PBEsol on r²SCAN geometries gives the model's 26 Hf atoms bonded to seven O in the amorphous HfO2 in a stack of amorphous HfO2 film with TiN(111) top and bottom electrodes and 5.2 × 10¹⁴ cm⁻² of extra oxygen (remark: atoms' shifts narrowly missed their lab check; one small model of the interface; the stack has a lower, rebuilt form; the shift's zero is unsure by a few tenths of an eV; the frozen core made Hf's shifts 21% too large in test molecules) a site-averaged initial-state Hf 4f XPS shift relative to the mean line 3 to 5.5 Å away from the metal in amorphous HfO2 of 0.08 eV, a minimum initial-state Hf 4f core-level shift relative to the mean line in amorphous HfO2 3 to 5.5 Å from the metal of -0.71 eV and a highest Hf 4f binding energy shift without final-state screening, with zero at the mean line in amorphous HfO2 at a distance of 3 to 5.5 Å from the metal of 0.60 eV.